DFT results

| Compound | Symmetry | System | Theory | Remark | Result |
|---|---|---|---|---|---|
| Ga5Ag | I4/mcm | - | PET-OMat-S (machine-learned potential) | - | elastic constant C11 64.61 GPa; elastic constant C12 34.69 GPa; elastic constant C13 43.56 GPa; elastic constant C33 82.78 GPa; elastic constant C44 -11.95 GPa |
| Ag2Co2TiSe6 | P-31m | - | MACE-MPA-0 (machine-learned potential) | - | elastic constant C11 79.89 GPa; elastic constant C12 45.80 GPa; elastic constant C13 48.98 GPa; elastic constant C33 68.49 GPa; elastic constant C44 -2.18 GPa |
| VAuF6 | R-3 | - | PBEsol | doubtful: the cell is unstable against strain in DFT | elastic constant C11 19.40 GPa; elastic constant C12 17.04 GPa; elastic constant C13 16.39 GPa; elastic constant C33 29.72 GPa; elastic constant C44 -3.11 GPa |
| Hf2C | P-3m1 | - | PET-MAD-S 1.6 (machine-learned potential) | - | elastic constant C11 248.1 GPa; elastic constant C12 49.18 GPa; elastic constant C13 30.52 GPa; elastic constant C33 268.6 GPa; elastic constant C44 -54.68 GPa |
| Al5Ag2Ta | I4/mmm | - | EAM (force field) | - | elastic constant C11 91.94 GPa; elastic constant C12 96.16 GPa; elastic constant C13 62.32 GPa; elastic constant C33 57.87 GPa; elastic constant C44 28.75 GPa |
| YLaGeN2O2 | P3m1 | - | r2SCAN | doubtful: the cell is unstable against strain in DFT | elastic constant C11 150.8 GPa; elastic constant C12 75.84 GPa; elastic constant C13 75.61 GPa; elastic constant C33 225.5 GPa; elastic constant C44 -5.92 GPa |
| Be3PbS4 | P-43m | - | r2SCAN | doubtful: the cell is unstable against strain in DFT | elastic constant C11 98.47 GPa; elastic constant C12 58.10 GPa; elastic constant C44 -27.91 GPa |
| ordered BaI1.5Br0.5 | P-3m1 | - | SevenNet-0 (machine-learned potential) | doubtful: the cell is unstable against strain in DFT | elastic constant C11 19.64 GPa; elastic constant C12 44.55 GPa; elastic constant C13 9.02 GPa; elastic constant C33 10.94 GPa; elastic constant C44 6.63 GPa |
| Ag | I4/mmm | - | SevenNet-l3i5 (machine-learned potential) | doubtful: the cell is unstable against strain in DFT | elastic constant C11 72.88 GPa; elastic constant C12 91.46 GPa; elastic constant C13 82.26 GPa; elastic constant C33 112.1 GPa; elastic constant C44 39.52 GPa |
| Ga4Pt5Mn | P4/mmm | - | MACE-MPA-0 (machine-learned potential) | - | elastic constant C11 181.2 GPa; elastic constant C12 194.5 GPa; elastic constant C13 145.3 GPa; elastic constant C33 282.9 GPa; elastic constant C44 29.39 GPa |
| CoCr2Ge | F-43m | - | SevenNet-0 (machine-learned potential) | - | elastic constant C11 200.2 GPa; elastic constant C12 167.3 GPa; elastic constant C44 -416.7 GPa |
| Al2CoRh4Cr | P4/mmm | - | SevenNet-l3i5 (machine-learned potential) | - | elastic constant C11 324.5 GPa; elastic constant C12 87.25 GPa; elastic constant C13 196.8 GPa; elastic constant C33 214.3 GPa; elastic constant C44 107.4 GPa |
| Zr5Pt4Au | P4/mmm | - | PET-OMat-S (machine-learned potential) | doubtful: the cell is unstable against strain in DFT | elastic constant C11 103.7 GPa; elastic constant C12 155.8 GPa; elastic constant C13 149.6 GPa; elastic constant C33 215.0 GPa; elastic constant C44 56.03 GPa |
| CoBa2B2O6 | R-3m | - | MACE-MPA-0 (machine-learned potential) | - | elastic constant C11 72.95 GPa; elastic constant C12 210.4 GPa; elastic constant C13 38.44 GPa; elastic constant C33 90.60 GPa; elastic constant C44 -32.92 GPa |
| VTiSi | P4/nmm | - | SevenNet-0 (machine-learned potential) | doubtful: the cell is unstable against strain in DFT | elastic constant C11 180.7 GPa; elastic constant C12 184.5 GPa; elastic constant C13 141.7 GPa; elastic constant C33 274.0 GPa; elastic constant C44 61.27 GPa |
| Fe6O | P-31m | - | PBEsol | doubtful: the cell is unstable against strain in DFT | elastic constant C11 192.2 GPa; elastic constant C12 191.1 GPa; elastic constant C13 66.10 GPa; elastic constant C33 180.5 GPa; elastic constant C44 1.31 GPa |
| AlMn | Pm-3m | - | PBEsol | doubtful: the cell is unstable against strain in DFT | elastic constant C11 149.1 GPa; elastic constant C12 174.2 GPa; elastic constant C44 109.2 GPa |
| InCo2Ge | Fm-3m | - | PET-OMat-S (machine-learned potential) | - | elastic constant C11 198.5 GPa; elastic constant C12 103.8 GPa; elastic constant C44 -6.32 GPa |
| Ba2MgN6Ge6O6 | R-3 | - | SevenNet-l3i5 (machine-learned potential) | - | elastic constant C11 37.90 GPa; elastic constant C12 24.77 GPa; elastic constant C13 -0.45 GPa; elastic constant C33 32.98 GPa; elastic constant C44 7.54 GPa |
| AlCu3Ni3Rh | R3m | - | PET-OMat-S (machine-learned potential) | - | elastic constant C11 292.7 GPa; elastic constant C12 135.3 GPa; elastic constant C13 92.30 GPa; elastic constant C33 330.1 GPa; elastic constant C44 32.52 GPa |
| TaTiO4 | I-4m2 | - | SevenNet-l3i5 (machine-learned potential) | - | elastic constant C11 116.7 GPa; elastic constant C12 377.2 GPa; elastic constant C13 109.4 GPa; elastic constant C33 112.4 GPa; elastic constant C44 33.05 GPa |
| TiSi | Pm-3m | - | r2SCAN | doubtful: the cell is unstable against strain in DFT | elastic constant C11 -124.4 GPa; elastic constant C12 259.6 GPa; elastic constant C44 -207.2 GPa |
| MoNi | Pm-3m | - | PET-OMat-S (machine-learned potential) | doubtful: the cell is unstable against strain in DFT | elastic constant C11 75.06 GPa; elastic constant C12 290.5 GPa; elastic constant C44 65.01 GPa |
| Pb3STe2 | P3m1 | - | MACE-MPA-0 (machine-learned potential) | - | elastic constant C11 25.50 GPa; elastic constant C12 36.73 GPa; elastic constant C13 9.97 GPa; elastic constant C33 46.05 GPa; elastic constant C44 6.84 GPa |
| TiNBr | R-3m | constrained to the ZrNBr lattice | r2SCAN+D3(BJ) | - | elastic constant C11 81.44 GPa; elastic constant C12 15.12 GPa; elastic constant C33 -1.76 GPa; elastic constant C44 5.81 GPa |
| Sn2NiCu5 | R3m | - | PET-OMat-S (machine-learned potential) | - | elastic constant C11 183.8 GPa; elastic constant C12 99.26 GPa; elastic constant C13 75.69 GPa; elastic constant C33 206.2 GPa; elastic constant C44 21.52 GPa |
| SnAuAg2 | P3m1 | - | PET-OMat-S (machine-learned potential) | - | elastic constant C11 78.65 GPa; elastic constant C12 77.25 GPa; elastic constant C13 61.44 GPa; elastic constant C33 128.4 GPa; elastic constant C44 7.16 GPa |
| CoAgSb6 | R-3 | - | r2SCAN | doubtful: the cell is unstable against strain in DFT | elastic constant C11 6.88 GPa; elastic constant C12 144.2 GPa; elastic constant C13 48.12 GPa; elastic constant C33 85.54 GPa; elastic constant C44 16.80 GPa |
| CoRu2Si | F-43m | constrained to the Fe2CoSi lattice | MACE-MPA-0 (machine-learned potential) | - | elastic constant C11 391.8 GPa; elastic constant C12 499.2 GPa; elastic constant C44 136.9 GPa |
| AlAuNi2 | F-43m | - | MACE-MPA-0 (machine-learned potential) | - | elastic constant C11 149.7 GPa; elastic constant C12 171.4 GPa; elastic constant C44 76.69 GPa |
| ZnPt5Co4 | P4/mmm | - | PBEsol | - | elastic constant C11 453.0 GPa; elastic constant C12 107.6 GPa; elastic constant C13 180.0 GPa; elastic constant C33 330.4 GPa; elastic constant C44 124.8 GPa; polycrystalline Poisson's ratio ν (Hill average) 0.300 |
| CsBrF2 | R-3m | constrained to the RbBrF2 lattice | r2SCAN | - | elastic constant C11 34.08 GPa; elastic constant C12 36.84 GPa; elastic constant C13 30.96 GPa; elastic constant C33 24.50 GPa; elastic constant C44 -5.05 GPa |